First-principles data

## substitutional Cu on a Si site at the tetragonal MoSi2(110)/β-Si3N4(0001) coincidence interface, most stable site, one solute atom per 0.53 nm², matched at 3:1 surface cells, rotated by 29.9°, Si3N4 strained by 3.1% and 2.8%
r2SCAN results
remark: an idealized interface, with no sites tried inside the Si3N4
shortest Cu–Si interatomic distance involving the solute: 2.41 Å
shortest Cu–Mo interatomic distance involving the solute: 2.60 Å
shortest Cu–N interatomic distance involving the solute: 3.19 Å
Cu solute charge from Bader analysis: -0.13 e
Voronoi volume VV of solute Cu: 15.5 Å³